Simulation summary

Crystal; Symmetry; Case; Functional; Mean distance to the closest neighbouring atom [Å]; Geometric slab thickness excluding atomic radii [Å]; Shortest interatomic distance [Å]
AlInN2 (11-20) surface; P3m1; film 5.0 angstroms in thickness; GGA-PBE; 1.918; 3.622; 1.821